At the r2SCAN+rVV10 level, free-standing monolayer h-BN with a Stone-Wales defect and one adsorbed Nb atom (adsorption site on approach from below) (remark: the atom heals the defect) shows a net atomic charge of Nb from Bader analysis of 0.69 e, a μ_Nb (Hirshfeld) of 2.66 μB, a total spin moment of the cell of 3 μB, a shortest Nb–N distance d_min of 2.22 Å and a shortest Nb–B distance d_min of 2.27 Å.

According to DFT (r2SCAN), cleavage along a (001) plane doped with Nb at Mo sites in molybdenum disilicide (I4/mmm) (C11b structure, 2.44 Nb per nm² or 1 per 4 primitive cells of the plane, neutral cell, cut between atomic planes 1.33 Å apart, with Si outermost on both sides, with Nb in the crystal before cleaving) has a q_Bader(Nb) of 0.74 e, a closest Nb-Si contact of 2.63 Å and a sheet-normal dilatation of 0.05 Å.

According to DFT (r2SCAN), an added Nb atom (bonded to 4 O at 1.92 to 2.69 Å and 1 Al at 2.65 Å; 2.2 Å into the monoclinic HfO2(001) from the electrode's outer plane) at Nb on Hf's site (2.2 Å into the monoclinic HfO2(001) from the electrode's outer plane) in a stack of monoclinic HfO2(001) film with Ti3AlC(001) top and bottom electrodes (remark: one small model of the interface; the stack's own moments are left out) has a ground-state QTAIM charge of Nb of 1.23 e and an electron gain Δn at the core-hole site (bands within ~1 eV of E_F) of 0.76.

At the r2SCAN on r2SCAN+rVV10 geometries level, a surface Nb atom (bonded to 10 Nb, and to Cl of the adsorbate; level with the adsorbate-free surface's top heavy atom; one of 7 alike) beside the adsorbed product of the step MoCl5 → MoCl4* + Cl* on bare Nb(110) slab (surface coverage 0.81 nm⁻²) (remark: the product may have lower forms) shows a ground-state QTAIM charge of Nb of 0.04 e, a Bader charge of Nb with the core hole (hole charge included) of -0.49 e and an initial-state Nb 3d5/2 CLS range over like atoms (max − min) of 0.12 eV.

At the DFT (r2SCAN) level, interstitial Nb in amorphous Ti35Al15N50 (inserted into the largest voids, then relaxed, average over sites) (remark: a learned potential made the glass) shows a Bader charge of Nb at rest of 1.61 e, an atoms-in-molecules (AIM) volume of Nb at its stable site of 13.3 Å^3, a Nb magnetic moment at the energy minimum of 0 μB and a d_min(Nb–X) at rest, X = any neighbouring atom of 2.08 Å.

According to DFT (r2SCAN), Nb_Ag at the (111) intrinsic stacking fault in silver (Fm-3m) has a Bader charge of Nb at the site nearest the fault plane of 1.08 e, a distance between niobium and its closest atom, for Nb on the site nearest the fault plane of 2.909 Å, a Bader charge on Nb in the bulk-like region far from the fault of 1.08 e, a Nb nearest-neighbour distance far from the fault plane of 2.908 Å and a V_rel (far from the fault) of 1.7 Å^3.

At the DFT (r2SCAN) level, the Nb-H pair (Nb_Mo–H_i) in 2H-molybdenum disulfide (2H polytype, at the measured lattice, charge 0, atom: Nb with 6 S at 2.42 to 2.46 Å, part of the defect) shows a Nb Bader charge q (ground state) of 1.61 e.

According to DFT (r2SCAN), Nb migration by the vacancy mechanism in HfN (Fm-3m) (on Hf's site, paired with a vacancy of Hf) has a net atomic charge of Nb from Bader analysis, lowest-energy state of 1.45 e, a magnetic moment of the niobium atom in the minimum-energy configuration of 0 μB, a relaxation volume Ω_rel of the lowest-energy state of -4.2 Å^3 and a closest Nb-N contact in the lowest-energy structure of 2.27 Å.

At the DFT (r2SCAN) level, the Nb-Sc pair (Nb_Hf–Sc_Hf) in monoclinic hafnium oxide (P21/c) (charge 0, atom: Nb with 7 O at 1.88 to 2.28 Å, part of the defect) shows a Nb Bader charge q (ground state) of 2.82 e.

At the DFT (r2SCAN) level, Nb at an W site in a-W4N (avg. over sites) (remark: a learned potential made the glass) shows a net atomic charge of Nb from Bader analysis of 0.93 e, an atoms-in-molecules (AIM) volume of Nb of 13.8 Å^3, a magnetic moment on Nb of 0 μB and a nearest-neighbour distance from Nb of 2.40 Å.